First-principles data

| crystal | symmetry | method | result |
|---|---|---|---|
| MnPtSe4 | P-1, no. 2 | rVV10 | volume 21.7 Å³/atom |
| V3Ta2TiC6 | P4mm, no. 99 | SevenNet-0 (machine-learned potential) | bulk modulus 308 GPa |